DFT results

According to HSE03, Pb2TiO4 (space group I4/mmm) (on the lattice of Ca2TiO4) has a calculated electronic band gap of 1.75 eV.

At the DFT-PBEsol level, CrMoNb2N4 (space group P-6m2) shows a N(E) within ~0.2 eV of EF of 0.437 states/eV per atom, a Hill-averaged shear modulus GH of 223.5 GPa, a Young's modulus (Voigt–Reuss–Hill average) of 552.3 GPa, an elastic stiffness constant C11 of 597.1 GPa, an elastic stiffness constant C12 of 193.7 GPa and an elastic stiffness constant C13 of 194.7 GPa.